Al(111) (clean surface), ordered monolayer of the alkyne C12H5F17 (R-C≡CH → RCC* + ½ H2, R = 1H,1H,2H,2H-perfluorodecyl), surface density 2.42 molecules per nm², 1 in each cell; r²SCAN+rVV10 on rev-vdW-DF2 geometries (remark: not checked against measurements); work function Φ of the uncoated substrate: 4.16 eV
Ta(110) (clean surface), ordered monolayer of the alkyne C14H26 (R-C≡CH → RCC* + ½ H2, R = dodecyl), surface density 5.21 molecules per nm², 2 in each cell; optB88-vdW on rev-vdW-DF2 geometries (remark: not checked against measurements; noisy by about 0.05 eV); work function Φ of the uncoated substrate: 4.99 eV
Ir(111) (clean surface), ordered monolayer of the thiol C2H6S (R-SH → RS* + ½ H2, R = ethyl), surface density 3.93 molecules per nm², 1 in each cell; rev-vdW-DF2 (remark: not checked against measurements); work function Φ of the uncoated substrate: 5.77 eV
Cu(110) (clean surface), ordered monolayer of the carboxylic acid C11H5F17O2 (R-COOH → RCOO* + ½ H2, R = 1H,1H,2H,2H-perfluorodecyl), surface density 3.72 molecules per nm², 2 in each cell; optB88-vdW on rev-vdW-DF2 geometries (remark: not checked against measurements; noisy by about 0.05 eV); work function Φ of the uncoated substrate: 4.77 eV
Co(0001) (clean surface), ordered monolayer of the alkyne C12H5F17 (R-C≡CH → RCC* + ½ H2, R = 1H,1H,2H,2H-perfluorodecyl), surface density 3.81 molecules per nm², 2 in each cell; optB88-vdW on rev-vdW-DF2 geometries (remark: not checked against measurements; noisy by about 0.05 eV); work function Φ of the uncoated substrate: 5.24 eV
uncoated TiN(100) substrate, ordered monolayer of the carboxylic acid C7HF5O2 (R-COOH → RCOO* + ½ H2, R = pentafluorophenyl), surface density 3.2 molecules per nm², 2 in each cell; optB88-vdW on rev-vdW-DF2 geometries (remark: not checked against measurements; noisy by about 0.05 eV); work function Φ of the uncoated substrate: 3.19 eV
bare Pt(111), ordered monolayer of the alcohol C4H10O (R-OH → RO* + ½ H2, R = butyl), 5 molecules per nm², 1 per cell; optB88-vdW on rev-vdW-DF2 geometries (remark: not checked against measurements; noisy by about 0.05 eV); work function Φ of the uncoated substrate: 6.01 eV